Computed values

freestanding (-111)-oriented monoclinic ZrO2 (P21/c) thin film with a thickness of 6 cation layers, adsorbate 2 H2O on each face, 2 Gd on Zr site(s) and 1 O vacancy per 44 Å² surface cell, dopants centred in the film | PBEsol on r2SCAN+rVV10 geometries (remark: not checked against measurements; sensitive to the arrangement of H) | magnitude of the change on doping in the vacuum-level step: 0.43 eV